Simulation summary

When N substituting for C (next to 3 Nb and 1 Si) in NbSiC2 in P3m1 (6.25% N) is calculated with r2SCAN, the average DOS within approximately ±0.4 eV of the Fermi level is 0.316 states/eV per atom.